1. beta-trisilicon tetranitride in No. 176, oxygen-magnesium pair (O_{N}–Mg_{Si}), defect charge +1, spin quantum number 1, N lattice site coordinated to 3 Si, ⟨d⟩ = 1.74 Å, point symmetry approx. C1: HSE06 hybrid DFT combined contribution of all magnesium atoms to the net spin magnetisation 0.00 electrons, combined contribution of all nitrogen atoms to the net spin magnetisation 2.01 electrons, combined contribution of all oxygen atoms to the net spin magnetisation 0.00 electrons, combined contribution of all silicon atoms to the net spin magnetisation -0.01 electrons
2. B1 magnesium monoxide, phosphorus-for-oxygen substitution (P_{O}), spin-1/2 center with charge +2 and roughly C2 symmetry: r2SCAN on HSE06 geometries (remark: this charge is never the stable one) combined contribution of all magnesium atoms to the net spin magnetisation 0.13 electrons, combined contribution of all oxygen atoms to the net spin magnetisation 0.31 electrons, combined contribution of all phosphorus atoms to the net spin magnetisation 0.56 electrons
3. alpha-quartz SiO2 in P3221, Mg on Si's site next to a vacancy of O, charge -1, spin 1/2, about C1 symmetry: HSE06 hybrid DFT combined contribution of all magnesium atoms to the net spin magnetisation 0.08 electrons, combined contribution of all oxygen atoms to the net spin magnetisation 0.25 electrons, combined contribution of all silicon atoms to the net spin magnetisation 0.67 electrons